Computed values

- tetragonal CoPt<sub>8</sub> [I4/mmm]: r2SCAN density 20.00 g/cm³, energy above competing phases -7 meV/atom, cohesive energy 5.65 eV/atom, states at Fermi level 1.05 per eV per atom
- Sc2WC2 [C2/c]: r2SCAN density 7.07 g/cm³, energy above competing phases -38 meV/atom, cohesive energy 6.82 eV/atom, states at Fermi level 0.39 per eV per atom
- cubic strontium hexaboride [Pm-3m]: r2SCAN density 3.44 g/cm³, energy above competing phases -254 meV/atom, cohesive energy 6.09 eV/atom, states at Fermi level 0.01 per eV per atom; vs experiment: density = 3.39 g/cm³ (288 K)
- orthorhombic Ni<sub>6</sub>Pb<sub>5</sub>Sc<sub>3</sub> [Immm]: r2SCAN density 10.01 g/cm³, energy above competing phases 150 meV/atom, cohesive energy 4.03 eV/atom, states at Fermi level 0.81 per eV per atom
- Cs2ZrCl6 [Fm-3m]: r²SCAN+rVV10 density 3.45 g/cm³, energy above competing phases -161 meV/atom, cohesive energy 4.11 eV/atom; vs experiment: density = 3.33 g/cm³ (cubic)
- cubic BrMg<sub>16</sub>S<sub>15</sub> [I-43m]: PBEsol density 2.14 g/cm³, energy above competing phases 120 meV/atom, states at Fermi level 0.11 per eV per atom
- tetragonal Cs<sub>2</sub>F<sub>4</sub>Sr [I4/mmm]: r2SCAN density 4.26 g/cm³, energy above competing phases 19 meV/atom, cohesive energy 4.38 eV/atom
- Nb3Ir [Pm-3n]: r2SCAN density 11.46 g/cm³, energy above competing phases -115 meV/atom, cohesive energy 7.09 eV/atom, states at Fermi level 0.54 per eV per atom; vs experiment: density = 11.52 g/cm³
- hexagonal GePdSc [P-62m]: r2SCAN density 7.25 g/cm³, energy above competing phases -59 meV/atom, cohesive energy 4.98 eV/atom, states at Fermi level 0.59 per eV per atom
- arsenolite (As4O6) [Fd-3m]: r2SCAN density 3.71 g/cm³, energy above competing phases -117 meV/atom, cohesive energy 4.08 eV/atom; vs experiment: density = 3.86 g/cm³ (cubic), cohesive energy = 4.1007 eV per atom (arsenolite, 0 K)
- SrAl2O4 [Cmcm]: r2SCAN density 4.74 g/cm³, energy above competing phases 232 meV/atom, cohesive energy 6.00 eV/atom
- trigonal C<sub>2</sub>Ta<sub>3</sub> [P-3m1]: r2SCAN density 14.76 g/cm³, energy above competing phases 24 meV/atom, cohesive energy 8.46 eV/atom, states at Fermi level 0.27 per eV per atom